crystal	system	functional	remark	result
unterminated amorphous InGaZnO4	reaction GaMe3 → GaMe2* + Me* (dissociative adsorption), 1.16 nm² cell	HSE06-D3(BJ)//r2SCAN+rVV10	not checked against measurements; one patch of a glass that a learned potential made	adsorption energy before reaction (negative if bound) -1.67 eV; reaction energy (from the separated reactants to the product) -2.27 eV; reaction energy (from the separated reactants to the product, at the best site found) -2.92 eV
overlayer of OH on Si-terminated Mo5Si3(110)	1.01 nm² cell	rev-vdW-DF2	not checked against measurements; the surface itself rearranges	mean formation energy per adsorbate (19.9 per nm², against H2O(g) and H2(g)) -0.48 eV
polar orthorhombic Hf0.5Zr0.5O2(001) thin film (space group Pca2_1) with cobalt-terminated CoSi2(001) top and bottom electrodes shorted together	8 cation planes thick, ordered alloy, fluorite-type CoSi2 strained to fit the film, abrupt single-domain model, polarization counted from cubic fluorite, planes counted from the interface that the polarization points away from	r2SCAN+rVV10	not checked against measurements; the electrode is strained by up to 5.1%	density of states at the Fermi level in cation plane 1 0.029 per eV per cation; density of states at the Fermi level in cation plane 2 0.0020 per eV per cation; density of states at the Fermi level in cation plane 3 0.00019 per eV per cation; density of states at the Fermi level in cation plane 4 1.5e-05 per eV per cation; density of states at the Fermi level in cation plane 5 1.6e-05 per eV per cation; density of states at the Fermi level in cation plane 6 0.00024 per eV per cation
cyclo[C(CH2CH3)(SiH3)CHCHCHCH] adsorbed on Ru/Si-terminated CsCl-type RuSi(110)	-	detailed balance with unit sticking on rev-vdW-DF2	this method missed its lab check on binding energies	log10 of the desorption rate constant in s⁻¹ (200 °C) -6.6; log10 of the desorption rate constant in s⁻¹ (300 °C) -1.9; log10 of the desorption rate constant in s⁻¹ (400 °C) 1.3
NH2 substituting for Se in freestanding monolayer 2H-MoSe2	-	r2SCAN+rVV10	such values missed their lab check	transition level above valence band (+1/0) 0.87 eV; transition level below conduction band (+1/0) 0.70 eV; transition level relative to the vacuum level (+1/0) -4.71 eV; transition level above valence band (0/-1) 1.72 eV; transition level below conduction band (0/-1) -0.15 eV; transition level relative to the vacuum level (0/-1) -3.86 eV
TiN(100) (clean surface)	surface Ti atom (bonded to 5 N, and to Cl of the adsorbate; 0.1 Å below the adsorbate-free surface's top heavy atom; one of 3 alike) beside reacted SiCl4 (split into Cl3Si (on Ti) and Cl (on Ti)), coverage 0.86 per nm²	r2SCAN ΔSCF on r2SCAN+rVV10 geometries	its lab check passed, but had no case like this; other products may be lower	core-level Ti 2p3/2 binding-energy shift (relative to the substrate's own line) 0.24 eV; initial-state part of the Ti 2p3/2 shift (relative to the substrate's own line) 0.35 eV; final-state (screening) part of the Ti 2p3/2 shift (relative to the substrate's own line) -0.11 eV
Al(C2H5)Cl dissociation into Al(C2H5) and Cl on RuAl(100)	-	non-spin-polarized r2SCAN+rVV10//rev-vdW-DF2	the same calculation in rev-vdW-DF2 missed its lab check; these minima needn't be the lowest	forward barrier from the local minimum just before the transition state 0.730 eV; reverse barrier from the local minimum just after the transition state 0.076 eV
the reaction IrF* → Ir* + F* on Ir(211) precovered with 7.3 CO per nm²	1.09 nm² cell	harmonic transition-state theory on rev-vdW-DF2	this method missed its lab check on clean surfaces' barriers; the layer rearranges into a higher form than its reference, and a lower one may exist; the layer has a lower arrangement that the search missed	log10 of the forward rate constant in s⁻¹ (200 °C) 3.2; log10 of the forward rate constant in s⁻¹ (300 °C) 4.8; log10 of the forward rate constant in s⁻¹ (400 °C) 5.8
bare NiAl(110)	surface Al atom (bonded to 6 Ni and 2 Al, and to Cl of the adsorbate; 0.2 Å above the adsorbate-free surface's top heavy atom; one of 4 alike) beside intact adsorbed MoCl5, coverage 1.08 per nm²	r2SCAN on r2SCAN+rVV10 geometries	may be in another magnetic state	Bader charge of Al (ground state) 1.77 e; Bader charge of Al (with the core hole, counting its charge) 0.36 e
the gas-phase ion-pair formation e⁻ + ScF2 → ScF⁺ + F⁻ + e⁻	-	r2SCAN-D4//ωB97X-D3(BJ)	not checked against measurements	thermochemical threshold energy at 0 K 9.79 eV
gas-phase DEA reaction PtOF2 + e⁻ → PtOF + F⁻	-	ωB97M-V//ωB97X-D3(BJ)	not checked against measurements; a ground state's spin is unsure	thermochemical threshold energy at 0 K -0.81 eV
gaseous GeCl2(OH)	name: dichloro(hydroxo)germanium	ωB97M-V//ωB97X-D3(BJ)	-	Cl 3p share of the extra electron's orbital in the relaxed anion 37 %; Ge 4s share of the extra electron's orbital in the relaxed anion 28 %; Ge 4p share of the extra electron's orbital in the relaxed anion 25 %; O 2p share of the extra electron's orbital in the relaxed anion 5 %; root-mean-square radius of the extra electron's orbital in the relaxed anion 2.0 Å
dissociation of adsorbed PFO into adsorbed PF and O on Ru(0001)	-	harmonic transition-state theory on RPBE//rev-vdW-DF2	-	log10 of the forward rate constant in s⁻¹ (200 °C) 1.7; log10 of the forward rate constant in s⁻¹ (300 °C) 3.7; log10 of the forward rate constant in s⁻¹ (400 °C) 5.1; log10 of the backward rate constant in s⁻¹ (300 °C, per site at unit coverages) -0.7
dangling bond on an As atom back-bonded to one As, one Ga and one In, near the interface between Al2O3 and In0.5Ga0.5As(001) terminated by As	1.4 Å into the In0.5Ga0.5As from interface 2, the lower As-terminated (001) face of In0.5Ga0.5As against Al2O3, total charge 0, reaction: among the atoms of As• + HF, a step that breaks As-H and forms As-H	HISS	one path at one site in one model; a more direct path may be much lower; the dangling bond's spin starts on another atom; more than one step, with one saddle converged; not checked against measurements	energy of the transition state relative to the neutral dangling bond alone and HF in the gas 0.95 eV
polar o-HfO2 with 3.12% of the cations replaced by Sr and 1.56% of the O sites left vacant as compensation	(111) film at -2% biaxial strain, one quasi-random Hf31SrO63 cell	r2SCAN	not checked against measurements	lattice constant a 5.213 Å; lattice constant b 5.000 Å; lattice constant c 5.050 Å
O-covered Mo(110) (0.50 ML, threefold sites, 2×1)	C atom (in C2F3O2; bonded to 2 O and C) of reacted CF3COOH (split into C2F3O2 (on Mo) and H (on Mo)), coverage 0.89 per nm²	RPBE ΔSCF on r2SCAN+rVV10 geometries	not checked against measurements; other products may be lower	core-level C 1s binding-energy shift (relative to C bonded to 2 O and C in gaseous CF3COOH, after adding the adsorbate-free surface's work function) -3.89 eV
free-standing (010) slab of polar orthorhombic (Pca21) ZrO2 with 6 cation layers	polar axis c, with 1 HF taken up on each face per 27 Å² cell	HSE06 on r2SCAN+rVV10 geometries	not checked against measurements; sensitive to the arrangement of H	magnitude of the difference between its faces' vacuum levels 0.00 eV; change in ionisation energy from the bare film (from the bulk band edge, mean of both faces) 0.61 eV
non-crystalline HfF4	reaction Hf* + 4 F* + 3 Hacac(g) → Hf vacancy + HfF(acac)3(g) + 3 HF(g) at a top Hf atom (originally bonded to 6 F), 1.39 nm² cell	r2SCAN+rVV10	this method missed its lab check on which materials etch; one site of one small amorphous model	overall reaction energy per atom removed 2.68 eV
gas-phase reaction InMe2(dmp) + NH3 → InMe2(NH2) + NMe2Pr	dmp: 3-dimethylaminopropyl	CCSD(T)//PBE0-D3(BJ)	not checked against measurements	reaction enthalpy at 298 K 28.8 kJ/mol
O + AlH(CH3)2 → OH + Al(CH3)2 (abstraction, gas phase)	-	ωB97X-D3(BJ)	-	reaction entropy at 298 K and 1 bar 16.5 J/(mol K); zero-point contribution to the reaction enthalpy 3.0 kJ/mol
aqueous half-reaction [MoOF3(HF)(H2O)] + e⁻ ⇌ [MoF4(OH)(H2O)]⁻	-	ωB97M-V/SMD//B3LYP-D4 with no outer waters and a literature proton hydration energy	this method missed its lab check; the method's mean absolute error on like measurements is 0.49 V	standard reduction potential vs SHE 0.43 V
clean Si(001)-2×1	reaction SbH3(g) → SbH2* + H* (dissociative adsorption) at the two atoms of one dimer (bare Si and bare Si), 2.36 nm² cell	r2SCAN+rVV10	-	length of the new Sb-Si bond in the product 2.59 Å; length of the new H-Si bond in the product 1.49 Å
gas-phase protolysis transition state [MoF6···(CH3)2NNH2]‡ leading to Mo(CH3N(CH3)NH)F5 + HF	singlet path	ωB97X-D3(BJ)	-	Mo-F distance (breaking bond) 2.22 Å; Mo-F Mayer bond order (breaking bond) 0.51; H-N distance (breaking bond) 1.20 Å; H-N Mayer bond order (breaking bond) 0.51; Mo-N distance (forming bond) 2.12 Å; Mo-N Mayer bond order (forming bond) 1.21
gas-phase dissociative ionization e⁻ + Nb(NtBu)H3 → NbH3⁺ + NtBu + 2 e⁻	-	CCSD(T)//ωB97X-D3(BJ)	not checked against measurements; some of this molecule's thresholds have a large triples correction	thermochemical threshold energy at 0 K 14.33 eV